Simulation summary

When a (110)-oriented surface of Ni2AgCu5 (space group Pmm2) (4.2 Å film) is calculated with r²SCAN, the density of states within about 0.2 eV of the Fermi energy is 0.842 states/eV per atom.
We ran HSE12s on a (10-10)-oriented surface of LaRu2NiGa4 (space group R-3m) (4.8 Å film) and found that its density of states within about 0.2 eV of the Fermi energy is 0.524 states/eV per atom.
We ran BEEF-vdW on a (110)-oriented surface of Ti2MnFe (space group Fm-3m) (4.1 Å film) (remark: doubtful) and found that its density of states within about 0.2 eV of the Fermi energy is 1.276 states/eV per atom, its DOS spin polarization near E_F is -31.83 % and its largest on-site spin moment is 2.658 Bohr magnetons.
When the (001) surface of Zr2In (space group C2/m) (6.9 Å film) is calculated with GGA-PBEsol, the density of states within about 0.2 eV of the Fermi energy is 1.135 states/eV per atom.
We ran HSE on a (110)-oriented surface of Ag3Cu7 (space group P4mm) (7.7 Å film) (remark: doubtful) and found that its density of states within about 0.2 eV of the Fermi energy is 0.269 states/eV per atom.
When a (010)-oriented surface of HfNiSi3 (space group Cmmm) (10.1 Å film) is calculated with r²SCAN, the density of states within about 0.2 eV of the Fermi energy is 0.447 states/eV per atom.
We ran BEEF-vdW on the (001) surface of PdAg2 (space group Pnma) (13.6 Å film) and found that its density of states within about 0.2 eV of the Fermi energy is 0.332 states/eV per atom.
When a film with its surfaces parallel to the (100) planes of Mn2Ga5 (about 9 Å thick, with Al for the outermost Ga) is calculated with r²SCAN, the density of states within about 0.2 eV of the Fermi energy is 0.424 states/eV per atom, the DOS spin polarization near E_F is -24.44 % and the largest on-site spin moment is 3.592 Bohr magnetons.
When a (100)-oriented surface of Mg2Ir3Zn6 (space group C2/m) (8.6 Å film) is calculated with r²SCAN+SOC, the density of states within about 0.2 eV of the Fermi energy is 0.460 states/eV per atom.
When a (10-10)-oriented surface of SrAgIn (space group P-62m) (13.5 Å film) is calculated with EV93, the density of states within about 0.2 eV of the Fermi energy is 0.615 states/eV per atom.
We ran r²SCAN+rVV10 on a (100)-oriented surface of LaCoAl (space group Pbcm) (5.6 Å film) and found that its density of states within about 0.2 eV of the Fermi energy is 0.737 states/eV per atom.
When a (100)-oriented surface of Ti2Pd3 (space group Cmcm) (21.1 Å film) is calculated with r²SCAN, the density of states within about 0.2 eV of the Fermi energy is 0.954 states/eV per atom.
When the (100) surface of Ti2VC3 (space group I4/mmm) (4.5 Å film) is calculated with HSE (remark: doubtful), the density of states within about 0.2 eV of the Fermi energy is 0.296 states/eV per atom.
When a (010)-oriented surface of SrCu2In5 (space group C2/m) (7.8 Å film) is calculated with r²SCAN+SOC, the density of states within about 0.2 eV of the Fermi energy is 0.468 states/eV per atom.
We ran r²SCAN on Sc4Zn3Al (space group R-3m) and found that its density of states within about 0.2 eV of the Fermi energy is 0.675 states/eV per atom.
We ran GGA-PBEsol on Ra2SrPtO6 (space group Fm-3m) and found that its density of states within about 0.2 eV of the Fermi energy is 0.998 states/eV per atom, its Voigt–Reuss–Hill shear modulus is 44.81 GPa, its Hill-averaged Young's modulus is 118.5 GPa, its C11 is 226.4 GPa, its C12 is 53.23 GPa and its C44 is 27.88 GPa.
When a (100)-oriented surface of In2GaTe2Se (space group Imm2) (6.3 Å film) is calculated with r²SCAN, the density of states within about 0.2 eV of the Fermi energy is 0.350 states/eV per atom.
When a (100)-oriented surface of LaFeIrSi2 (space group I-4m2) (6.1 Å film) is calculated with GGA-PBEsol (remark: doubtful), the density of states within about 0.2 eV of the Fermi energy is 0.759 states/eV per atom, the DOS spin polarization near E_F is -19.88 % and the largest on-site spin moment is 2.010 Bohr magnetons.
We ran v2-sregTM on a film with its surfaces parallel to the (0001) planes of Au3Sb2 (about 8 Å thick, with Ni for the outermost Au) and found that its density of states within about 0.2 eV of the Fermi energy is 0.740 states/eV per atom.
When a (11-20)-oriented surface of Zr2Ga (space group P63/mmc) (9.6 Å film) is calculated with r²SCAN, the density of states within about 0.2 eV of the Fermi energy is 1.022 states/eV per atom.
We ran GGA-PBEsol on a (100)-oriented surface of Pd4Cu5 (space group I4/mmm) (8.0 Å film) and found that its density of states within about 0.2 eV of the Fermi energy is 0.707 states/eV per atom.
When a (110)-oriented surface of TiPtCuAl (space group F-43m) (6.5 Å film) is calculated with r²SCAN, the density of states within about 0.2 eV of the Fermi energy is 0.672 states/eV per atom.
We ran GGA-PBEsol on a (001)-oriented surface of Ta4SiSe8 (space group F-43m) (5.2 Å film) and found that its density of states within about 0.2 eV of the Fermi energy is 0.647 states/eV per atom.
When a (001)-oriented surface of Pd4Ag5 (space group I4/mmm) (6.0 Å film) is calculated with HSE12s (remark: doubtful), the density of states within about 0.2 eV of the Fermi energy is 0.252 states/eV per atom.